DFT results

optB88-vdW run on rhombohedral BiNb2S4(0001) slab (R-3m) finished: surface energy = 0.25 J/m²
DFT-PBEsol run on monoclinic Ca2Y8Th2C15 (P2/m) finished: shear modulus μ = 51 GPa, Young's modulus (Y) = 132 GPa
DFT (r2SCAN) run on Nd2O3 (Ia-3), (110) surface (remark: on (110), C next to Nd, H to Nd and O) finished: ΔE‡_diss from CH4(g) (r²SCAN) = 0.17 eV, energy barrier for CH4 dissociation from the molecularly adsorbed state (r²SCAN) = 0.53 eV, TS energy for CH4 bond scission calculated with the r2SCAN meta-GGA = 0.17 eV
DFT (r2SCAN) run on monoclinic Ti2Pd5(010) slab (C2/c) finished: WF = 4.50 eV
DFT (r2SCAN) run on rhombohedral MgGe(SO4)3 (R3c) finished: magnetization M = 0.00 μB per atom
DFT (r2SCAN) run on hexagonal KZr5Se6 (P-6m2) finished: bulk modulus B = 91 GPa
r2SCAN+rVV10 run on Rb4MgO3 (P21/c) finished: mean atomic volume = 20.9 Å3/atom
DFT (r2SCAN) run on triclinic Hf2Ta4Rh5Ir2Sb7(100) slab (P1) (remark: may be polar) finished: surface energy = 1.76 J/m²
self-consistent phonons (a learned potential corrected by r2SCAN+rVV10, on DFT's structure as the potential relaxed it when warm) run on orthorhombic Cd2SiS4 (Pnma), temperature: 300 finished: lowest static phonon frequency in the supercell at room temperature (SCPH, r2SCAN-corrected potential) = 24 cm-1, static frequency of the softest cell-doubling mode at room temperature (SCPH, r2SCAN-corrected potential) = 24 cm-1, lowest static optical phonon frequency at Γ (SCPH, r²SCAN-corrected potential, 300 K) = 30 cm-1, σ^A (300 K, SCPH, r²SCAN-corrected MLIP, incl. zero-point motion) = 0.24, equilibrium volume at room temperature (SCPH, r2SCAN-corrected MLIP) = 22.05 Å3/atom, vibrational free energy F_vib at room temperature (SCPH, r²SCAN-corrected ML potential) = -9.4 meV atom⁻¹
DFT (r2SCAN) run on Ba3Y2Ge3O12 (Ia-3d) finished: density ρ = 5.43 g/cm³, energy relative to the most stable decomposition products = 12 meV atom⁻¹, E_coh per atom = 5.84 eV/atom
DFT (r2SCAN) run on monoclinic KBa7V4O16TeI (Cm) finished: mean atomic volume = 20.9 Å3/atom
DFT (LDA) run on Y7ThB16 (P6/mmm), dilute Th solute finished: dopant heat of solution ΔH_sol = 0.57 eV, dopant solution enthalpy ΔH_sol at the solid solubility limit = 0.64 eV, solute misfit volume ΔV = 4.0 Å³, solute-vacancy binding energy = 0.31 eV